Calculated properties

| formula | system | theory | remark | stable charge with the Fermi level at the VBM of 4H-SiC [e] | stable charge with the Fermi level at the CBM of 4H-SiC [e] |
|---|---|---|---|---|---|
| Si vacancy near the interface of nitridated SiO2 with the polar faces of 4H-SiC | 3.2 Å into the 4H-SiC from interface 1, the Si face, (0001), of 4H-SiC against nitrided SiO2, at a site bonded to 4 C | HSE06 | one site in one model; shallow levels aren't counted; the defect moves or rebonds away from this site; its rebonding leaves an atom further out short of a bond; a broken-symmetry spin state | 2 | -3 |